Formula; Symmetry; System; observed; Theory; Remark; Result
CeRh2Ge2; I4/mmm; -; ordered moment 2.15 μB (for Ce); LDA; doubtful; "spin polarisation in the vicinity of the Fermi level 49.69 %; max. atomic spin moment m_s 0.489 μB"
Ti-Mo-Al compound TiMo2Al2; P4/mbm; (100) facet, d_slab = 10.1 Å; -; PBEsol; -; DOS near E_F (about ±0.2 eV) 0.728 states/eV per atom
(110) NiO2Sb surface; C222_1; d_slab = 8.8 Å; -; PBEsol+U; -; E_vac − E_VBM 4.28 eV
LaCo; R-3m; Au substituting for Co, 1 in 14; -; LDA; -; DOS near E_F (about ±0.4 eV) 1.503 states/eV per atom
Ir-Rh compound Ir2Rh3; P2_1/m; (010) facet, d_slab = 7.6 Å; -; HISS+SOC; -; calculated band gap 0.00 eV
AuAgSb; F-43m; (110) surface, 18.2 Å film; -; HSEsol; -; calculated band gap 0.00 eV
Rb2AcLaS4 (rubidium actinium lanthanum sulfide); P2/m; P_S (next to 2 Ac, 1 La and 3 Rb), 1/16 substitution; -; optB88-vdW; doubtful: the result may have an error that comes from the set-up or the analysis; max. atomic spin moment m_s 0.301 μB
TaVO5 (tantalum vanadium oxide); Pnma; Al_V, 1/4 substitution; -; HSE06; doubtful: the moment doesn't fit the electron count, so bands are partly filled on this k-mesh; "calculated largest spacing between adjacent energy levels near the Fermi level 2.670 eV; calculated highest occupied to lowest unoccupied eigenvalue gap 0.000 eV; net spin magnetization integrated over the cell 1 μB; max. atomic spin moment m_s 0.261 μB"